Crystal  Symmetry  System  Theory  E<sub>form</sub> [eV]
Mo<sub>4</sub>As<sub>3</sub>P  No. 6  neutral V<sub>P</sub> center, 32-atom cell, from the pure elements  r2SCAN  3.6